Task: estimate the HSE06+D3 result for ZrSe₂O₆ in P3̄m1 (+3% biaxial strain parallel to (0001), zero out-of-plane strain) (remark: doubtful: it relaxed to a cell whose proportions differ from the given one's by over 8%).
Answer: calculated band gap 5.35 eV